DFT results

- RuTa5 (110) (space group P4/mmm), d_slab = 9.1 Å: DFT-HSE06 calculated band gap Eg 0.00 eV